First-principles data

| crystal | symmetry | theory | volume per atom [Å^3/atom] |
|---|---|---|---|
| Ge2Sc | Fmmm | SG4 | 18.0 |